Simulation summary

Within HSEsol, Au3InCl6 [R-3] is found to have a calculated E_g^dir of 3.75 eV, a density ρ of 5.06 g/cm³ and a formation energy ΔE_cp relative to the most competing phases of 47 meV atom⁻¹.
Within r2SCAN+U, Eu2PH2 [P-3m1] is found to have a ΔE(2+ → 3+) of -0.09 eV per ion and a volume contraction on going from the divalent to the trivalent state of 15.0 %.
Fe3K2O6 [P-1] was studied in r2SCAN+U, where its enthalpy of formation equals -1.62 eV atom⁻¹.
Pd(BF4)F [Cmcm] was studied in r2SCAN, where its enthalpy of formation equals -2.30 eV atom⁻¹.